compound & system & method & remark & C_Q (e²qQ/h) of ¹⁷O [MHz] \\
\hline
amorphous-phase InGaZnO4 & O atom (bonded to 3 In and 1 Ga; 2.28 Å from the defect) at an O vacancy (charge +2; the missing O was bonded to 3 In and 1 Ga; nearest metals Ga at 2.1 Å, In at 2.3 Å, In at 2.4 Å, In at 2.5 Å and Zn at 3.1 Å) & LAK on r2SCAN geometries & such values missed their lab check; a learned potential made the glass; includes a lasting rearrangement of the glass & 3.05 \\